First-principles data

| Formula | Symmetry | Theory | Result |
|---|---|---|---|
| Ca3Ni6SiB2 | R-3m | r2SCAN | states at the Fermi level per eV per atom of its element (Ca 3d) 0.25; states at the Fermi level per eV per atom of its element (Ni 3d) 0.39; states at the Fermi level per eV per atom of its element (Si 3p) 0.31; states at the Fermi level per eV per atom of its element (B 2p) 0.31 |
| V-Pd-Al compound VPdAl2 | P4/mmm | r2SCAN | states at the Fermi level per eV per atom of its element (V 3d) 0.66; states at the Fermi level per eV per atom of its element (Pd 4d) 0.17; states at the Fermi level per eV per atom of its element (Al 3p) 0.25 |